[DFT (PBE)] HfZrGe2O8 (I-4), -0.8% equibiaxial strain in (001): ΔE vs. the undeformed cell = 1.950 meV per atom, mean in-plane stress (negative in compression) = -3.586 GPa
[DFT (PBE)] Ti3NbSi8 (Amm2): computed E_gap = 0.0 eV
[DFT-LDA] SnGeSi2O8 (C2), +3% equibiaxial strain in (001): computed direct gap Eg,dir = 3.129 eV
[r2SCAN meta-GGA] ordered Mg0.4Cd0.6Te (R3m), +2% axial strain in the [0001] direction: directionally averaged hole effective mass (harmonic mean) = 0.320 m_0, ΔE vs. the undeformed cell = 2.022 meV per atom, uniaxial stress (+ tensile, − compressive) = 1.008 GPa
[BLYP] CdMnO2 (C2/m): largest on-site spin moment = 4.434 μ_B
[SevenNet-0 (machine-learned potential)] NaMnP (P4/nmm), -0.5% biaxial strain in the (100) plane: average volume per atom = 17 Å^3/atom
[r2SCAN meta-GGA] Ag2KVF6 (Fm-3m): total magnetic moment per atom = 0.2 μB per atom
[DFT (PBE)] Sn2PbSi5 (Cm): average volume per atom = 26 Å^3/atom